Simulation summary

non-crystalline Al₂O₃ layer over a non-crystalline InGaZnO₄ underlayer, In atom (bonded to 5 O at 2.11 to 2.41 Å and 1 Cl at 2.58 Å; bonded to the added Cl; 0.4 Å into the amorphous Al2O3 from the interface) at an O vacancy with added Cl (charge +1; 2.1 Å into the amorphous Al2O3 from the interface) in a stack by HSE06 ΔSCF (remark: atoms' shifts narrowly missed their lab check; one small model of the interface; includes a wider rearrangement of the stack; the band offset between the layers probably has the wrong sign) -> In 3d binding energy shift relative to the average inside the defect-free amorphous InGaZnO₄ 0.87 eV